Calculated properties

1. IrAl in Pm-3m, P trapped at a vacancy of Al: r2SCAN+rVV10 on rescaled r2SCAN geometries (remark: not checked against measurements; the real crystal is probably full of vacancies, unlike this ideal one; the small cell strains the interstitial, raising its energy) log₁₀(N<sub>vac</sub>/N<sub>host</sub>) for a trapped P fraction of 0.5 at T = 100 °C -63.0, log₁₀(N<sub>vac</sub>/N<sub>host</sub>) for a trapped P fraction of 0.5 at T = 400 °C -35.2, log₁₀(N<sub>vac</sub>/N<sub>host</sub>) for a trapped P fraction of 0.5 at T = 800 °C -22.3